Calculated properties

* Sr3Pt5In6 in Pmmn: r²SCAN average Sr Bader charge 1.38 e, average Pt Bader charge -1.31 e, average In Bader charge 0.40 e
* Sr2Cu4AgSb3 in P-4m2: r²SCAN average Sr Bader charge 1.41 e, average Cu Bader charge -0.13 e, average Ag Bader charge -0.27 e, average Sb Bader charge -0.68 e